Simulation summary

[HSE06 on r2SCAN geometries] amorphous InGaZnO4 generated with a cooling rate of 270 K/ps, Ga atom (bonded to 4 O and 1 H; to 4 O without the defect; 2.03 Å from the defect) at interstitial H (charge -1; as H on metal; nearest metals Ga at 1.6 Å, Ga at 2.0 Å, In at 2.6 Å, Zn at 3.5 Å and Zn at 3.5 Å) (remark: such values missed their lab check; a learned potential made the glass; usually not the lowest form at this charge): C_Q(⁷¹Ga) = -35.6 MHz